GW (G0W0@PBEsol) run on ordered CdSe0.5S0.5 (Pmc2_1, No. 26) finished: calculated minimum direct band gap = 1.497 eV, median photon energy of the optical transitions = 5.848 eV
DFT (PBEsol) run on Y3Ga7 (Cmmm) finished: average volume per atom = 19 Å³ per atom
HSE06+D3 run on BSe (R-3m, No. 166), P = 1 GPa finished: calculated minimum direct band gap = 3.969 eV, hole eff. mass (directional harmonic avg.) = 0.513 m₀
DFT (r2SCAN) run on YNi4Cd (F-43m, No. 216), (001)-plane biaxial strain: +1%, cell clamped out of plane finished: density of states within about 0.2 eV of the Fermi energy = 0.683 states/eV per atom, strain energy E_s = 2.632 meV/atom, mean in-plane stress (negative in compression) = 3.184 GPa